Simulation summary

## rhombohedral Cs4P2Pt [R-3m]
r²SCAN+rVV10 results
abs(m_spin) on Pt (SOC): 0.45 Bohr magnetons
abs(m_spin) on P (SOC): 0.21 Bohr magnetons